Computed values

Task: estimate the LAK result for CdPdLa (P-62m, hexagonal) (r²SCAN geometry).
Answer: Fermi velocity averaged over the Fermi surface 4.05 ×10⁵ m/s

Q: What does scalar-relativistic Hartree-Fock give for the isolated neutral Sn–Pb diatomic system (lowest potential curve found, separated-atom asymptote set to zero) (remark: not checked against measurements; lacks spin-orbit coupling, which matters here)?
A: The two-body interaction energy at 1.2 Å separation is 150.3 eV, the two-body interaction energy at 1.3 Å separation is 97.60 eV, the two-body interaction energy at 1.4 Å separation is 64.04 eV, the two-body interaction energy at 1.5 Å separation is 42.40 eV, the two-body interaction energy at 1.6 Å separation is 28.28 eV and the two-body interaction energy at 1.8 Å separation is 12.74 eV.

Task: estimate the HSE06 result for K_Al in AlAs (aluminium arsenide).
Answer: nearest-neighbour K–As distance, charge state 0 2.91 angstrom, K dopant offset from the lattice site at q = 0 1.23 angstrom, nearest-neighbour K–As distance, charge state -1 2.80 angstrom, K dopant offset from the lattice site at q = -1 1.07 angstrom, nearest-neighbour K–As distance, charge state -2 2.82 angstrom and K dopant offset from the lattice site at q = -2 0.99 angstrom

Q: What does HSE06 give for tungsten substituting for gallium near the interface of amorphous SiO2 on amorphous InGaZnO4, model 2 (a-InGaZnO4 side of interface 1, d = 6.8 Å) (remark: one site in one model; shallow levels aren't counted; includes a wider rearrangement of the stack)?
A: The q for E_VBM ≤ E_F ≤ E_CBM in a-InGaZnO4 is 3 e.